Q: What does BEEF-vdW give for Nb6AlGaC2 (Amm2)?
A: The density of states within about 0.2 eV of the Fermi level is 0.451 states/eV per atom.

Task: estimate the MACE-MPA-0 (machine-learned potential) result for intermetallic Ir3Cu (I4/mmm).
Answer: volume 13.8 Å³ per atom

Q: What does GLLB-SC give for MgZn5STe3Se2 (Pm)?
A: The hole mass (harmonic mean over directions) is 0.293 m_e.

Q: What does DFT-LDA give for Se2 Sn1 Te2 Zr1 (P-3m1) (-3% isotropic strain within the (0001) plane)?
A: The density of states within about 0.2 eV of the Fermi level is 0.398 states/eV per atom.

Q: What does mBEEF give for the sodium aluminum selenide NaAlSe2 (I-42d) (constrained to the AgAlSe2 lattice)?
A: The mean electron mass is 0.29 electron masses.

Q: What does DFT (PBEsol) give for ordered Ta0.25Nb0.75P2 (P1) (+1.2% isotropic strain within the (001) plane)?
A: The volume is 15.9 Å³ per atom.

Q: What does DFT (r2SCAN) give for intermetallic Sc4RhCo2Zn (R-3m)?
A: The energy of formation is -0.48 eV per atom.

Q: What does rev-vdW-DF2 give for the manganese iron sulfide MnFeS2 (P-4m2) (-1% isotropic strain within the (001) plane) (remark: not the ground state; doubtful)?
A: The volume is 16.8 Å³ per atom.